First-principles data

AuAl (110) surface (P21/c) / r2SCAN / vacuum work function: 4.29 eV
BaSc8As4Se6 (P2/m) / PBEsol / modulus of rigidity (G): 40 GPa / Young's modulus: 100 GPa
La3Si6N11 (P4bm), site: La1 / r²SCAN+U, at the ground state's structure / estimated energy separation from the Ce³⁺ 5d state to the conduction band minimum: 0.55 eV
ScCu14Al (Amm2) / r2SCAN / bulk modulus B: 144 GPa
MgBeTe2 (P41212) / r²SCAN+rVV10 / average volume per atom: 28.5 Å³ per atom
W4Mo (I4/m) / r2SCAN / ρ_calc: 17.41 g cm⁻³ / energy above the convex hull of competing phases: 3 meV atom⁻¹ / cohesive energy (E_coh): 7.50 eV/atom / DOS at the Fermi level: 0.41 per eV per atom
ScPt5 (Cmmm) / r2SCAN / total magnetic moment per atom: 0.00 μB/atom
Ca2As2O7 (P41212) / r2SCAN / modulus of rigidity (G): 43 GPa / Young's modulus: 111 GPa